Simulation summary

| Crystal | Space group | System | Functional | Remark | Result |
|---|---|---|---|---|---|
| CuAu-I ordered GaInAs$_{2}$ | - | Be-for-Ga substitution neighboring H in an interstitial position, In and Ga in alternate (001) planes (the real alloy is mostly random), charge 0, Cs symmetry, local vibrational mode: the 4th highest of 6, a bend or wag of H across its bonds to As and Be | r2SCAN | the cell may be too small | mode kinetic energy fraction on the defect H 0.87; mode kinetic energy fraction on the defect Be 0.09; mode kinetic energy fraction on As at 1.53 Å from the defect's H 0.02; polar angle θ of the displacement relative to c (defect H) 39 degrees |
| zinc-blende aluminium arsenide | No. 216 | C-for-As substitution neighboring H in an interstitial position, charge -2, C2v symmetry, local vibrational mode: the 10th highest of 14, mostly of atoms other than the defect's H and C, in a phonon gap | r2SCAN | - | kinetic energy distribution (KED) fraction for the more strongly contributing of 2 Al atoms located 1.79 Å from the defect H 0.17; mode kinetic energy fraction on Al at 1.79 Å from the defect H atom (lower value of 2 such neighbors) 0.16; kinetic energy distribution (KED) fraction for the more strongly contributing of 2 Al atoms located 1.98 Å from the defect C 0.15; mode kinetic energy fraction on Al at 1.98 Å from the defect C atom (lower value of 2 such neighbors) 0.14; fraction of the mode's kinetic energy on a nearby Al atom (larger contribution of 2 such atoms) 0.07; fractional contribution of a nearby aluminum atom to the kinetic energy of the mode (lesser of 2 such contributions) 0.06 |
| Cu$_{2}$O (red copper oxide) | No. 224 | Na-for-Cu substitution neighboring H in an interstitial position, charge +1, C1 symmetry, local vibrational mode: the 6th highest of 6, mostly of atoms other than the defect's H, in a phonon gap | r2SCAN | the structure may be metastable in r2SCAN; may lie within the host's longitudinal optical band | mode kinetic energy fraction on O at 0.98 Å from the defect's H 0.54; squared amplitude of the normalized mass-weighted eigenvector on a Cu atom close to the defect 0.16; mode kinetic energy fraction on the defect H 0.07 |
| 4H-carborundum | - | N-for-C substitution neighboring N in an interstitial position, 4H polytype, charge +1, Cs symmetry, local vibrational mode: the 4th highest of 5, in a phonon gap | r2SCAN | - | fractional contribution of a nearby silicon atom to the kinetic energy of the mode (lesser of 2 such contributions) 0.05 |
| zincite (zinc monoxide) | - | Ag-for-Zn substitution neighboring an Al-for-Zn substitution, charge +1, C1 symmetry, local vibrational mode: the 6th highest of 8, in a phonon gap | r2SCAN | - | mode kinetic energy fraction on the defect Al 0.31; kinetic energy distribution (KED) fraction for the more strongly contributing of 2 O atoms located 1.80 Å from the defect Al 0.13; mode kinetic energy fraction on O at 1.75 Å from the defect's Al 0.10; squared amplitude of the normalized mass-weighted eigenvector on a Zn atom close to the defect 0.07; mode kinetic energy fraction on O at 1.79 Å from the defect's Al 0.06; mode kinetic energy fraction on O at 1.80 Å from the defect Al atom (lower value of 2 such neighbors) 0.06 |
| ferroelectric orthorhombic hafnium(IV) oxide | - | H in an interstitial position neighboring H in an interstitial position, charge -2, C1 symmetry, local vibrational mode: the 5th highest of 6, shared by the defect's H and H | r2SCAN | - | mode kinetic energy fraction on the defect H with the longer nearest-neighbor H–Hf distance 0.72; proportion of the vibrational mode's kinetic energy carried by the defect H with the smaller separation from its closest Hf 0.24 |
| wurtzite beryllium monoxide | - | O vacancy neighboring H in an interstitial position, charge -3, C1 symmetry, local vibrational mode: the 2nd highest of 3, mainly a stretch of Be-H | r2SCAN | less sure, as it changed much in a smaller cell | mode kinetic energy fraction on the defect H 0.95; kinetic energy distribution (KED) fraction for one beryllium atom 1.43 Å from the defect's hydrogen 0.03; polar angle θ of the displacement relative to c (defect H) 82 degrees |
| zinc-blende gallium monophosphide | No. 216 | N-for-P substitution neighboring an O-for-P substitution, charge 0, Cs symmetry, local vibrational mode: the 5th highest of 5 | r2SCAN | - | mode kinetic energy fraction on the defect O 0.82; fraction of the mode's kinetic energy on a Ga atom 2.01 Å from the defect's O atom (larger fraction of 2 such atoms) 0.02; lesser of the fractional contributions to the mode kinetic energy from the 2 Ga neighbours 2.01 Å away from the O of the defect 0.02; vibration angle of the defect's O atom from a ⟨110⟩ direction 0 degrees |
| zinc-blende indium monophosphide | No. 216 | Sn-for-In substitution neighboring H in an interstitial position, charge 0, C3v symmetry, local vibrational mode: the 2nd highest of 4, a bend or wag of H across its bond to P, 2-fold degenerate | r2SCAN | - | mode kinetic energy fraction on the defect H 0.97; kinetic energy distribution (KED) fraction for one phosphorus atom 1.44 Å from the defect's hydrogen 0.03 |
| 2H-tungsten(IV) sulfide | No. 194 | C-for-S substitution neighboring a N-for-S substitution, 2H polytype, at the measured lattice, charge -1, C3v symmetry, local vibrational mode: the 3rd highest of 4, 2-fold degenerate | r2SCAN | - | mode kinetic energy fraction on the defect N 0.96 |
| cubic Y2O3 | Ia-3 | Si on Y's site next to Zr on Y's site, charge -1, C1 symmetry, local vibrational mode: the highest of 2 found about its light atoms, mainly a stretch of O-Si | r2SCAN | - | mode kinetic energy fraction on O at 1.71 Å from the defect's Si 0.63; mode kinetic energy fraction on the defect Si 0.28; vibration angle of the defect's Si atom from a ⟨100⟩ direction 25 degrees |
| β-gallium sesquioxide | No. 12 | Ge-for-Ga substitution neighboring an O self-interstitial, charge +1, at a 6-fold site of Ga and a 3-fold site of O, C1 symmetry, local vibrational mode: the only one, mainly a stretch of O-O | r2SCAN | - | mode kinetic energy fraction on the defect O 0.54; mode kinetic energy fraction on O at 1.43 Å from the defect's O 0.45 |
| zinc-blende ZnSe | No. 216 | H in an interstitial position neighboring H in an interstitial position, charge 0, D2d symmetry, local vibrational mode: the highest of 3, mainly a stretch of H-H | r2SCAN | - | KE(H)/KE(mode) for one of the defect's two H atoms 0.50; modal KE fraction on the other defect H 0.50; tilt of the oscillation direction away from ⟨100⟩ for the other H atom of the defect complex 2 degrees |
| molybdenite (moly disulfide) | No. 194 | P-for-S substitution neighboring a Mo vacancy, 2H polytype, at the measured lattice, charge -3, C1 but nearly Cs symmetry, local vibrational mode: the 2nd highest of 2, in a phonon gap | r2SCAN | the structure may be metastable in r2SCAN | mode kinetic energy fraction on the defect P 0.50; mode kinetic energy fraction on S at 2.08 Å from the defect's P 0.21; kinetic energy distribution (KED) fraction for one molybdenum atom 2.46 Å from the defect's phosphorus 0.02; polar angle θ of the displacement relative to c (defect P) 90 degrees |
| zinc-blende GaAs | F-43m | N on As's site next to Te on As's site, charge +1, Cs symmetry, local vibrational mode: the 2nd highest of 3 | r2SCAN | - | mode kinetic energy fraction on the defect N 0.94; vibration angle of the defect's N atom from a ⟨110⟩ direction 0 degrees |
| hexagonal gallium mononitride | - | P-for-N substitution neighboring a N vacancy, charge +1, C1 symmetry, local vibrational mode: the highest of 3, in a phonon gap | r2SCAN | - | mode kinetic energy fraction on the defect P 0.72; kinetic energy distribution (KED) fraction for one gallium atom 2.21 Å from the defect's phosphorus 0.13; kinetic energy distribution (KED) fraction for one gallium atom 2.20 Å from the defect's phosphorus 0.07; polar angle θ of the displacement relative to c (defect P) 23 degrees |
| 2H-WSe2 | P63/mmc | P on Se's site, 2H polytype, at the measured lattice, charge 0, C3v symmetry, local vibrational mode: the highest of 2, 2-fold degenerate | r2SCAN | - | mode kinetic energy fraction on the defect P 0.86; fraction of the mode's kinetic energy on a W atom 2.40 Å from the defect's P atom (larger fraction of 2 such atoms) 0.05; lesser of the fractional contributions to the mode kinetic energy from the 2 W neighbours 2.40 Å away from the P of the defect 0.05 |